Computed values

When a Mg-for-B substitution (Mg_B) in c-boron nitride (charge 0, spin 1/2, about C3v symmetry, nucleus: N with 4 B at 1.56 to 1.57 Å, 2.34 Å from the atom with the most spin, mean of 3 alike) is calculated with r2SCAN on HSE06 geometries, the quadrupole coupling eQVzz/h of ¹⁴N is 0.39 MHz and the net spin on the atom (in its Voronoi cell) is 0.058 electrons. We ran r2SCAN on HSE06 geometries on a defect pair of the N self-interstitial and a Fe-for-Ga substitution (N_i–Fe_Ga) in gallium nitride (charge -1, spin 3/2, about Cs symmetry, nucleus: N with 3 Ga at 1.91 Å and 1 Fe at 2.10 Å, 2.1 Å from the atom with the most spin) and found that its quadrupole coupling eQVzz/h of ¹⁴N is -1.11 MHz and its net spin on the atom (in its Voronoi cell) is 0.082 electrons. We ran r2SCAN on HSE06 geometries on a defect pair of a Zr-for-Al substitution and a Ca-for-Al substitution (Zr_Al–Ca_Al) in aluminum nitride (charge -1, spin 1/2, about Cs symmetry, nucleus: N with 3 Al at 1.88 Å and 1 Zr at 2.15 Å, 2.15 Å from the atom with the most spin) and found that its quadrupole coupling eQVzz/h of ¹⁴N is -0.78 MHz and its net spin on the atom (in its Voronoi cell) is 0.049 electrons.